Calculated properties

With DFT (r2SCAN), we obtain for Y3Ru(PO4)4 (P1) a formation energy of -2.82 eV per atom.
With DFT (r2SCAN), we obtain for a neutral nitrogen-site vacancy in YZr4N4 (C2/m) a change of the net moment by a vacancy of 0.00 μB.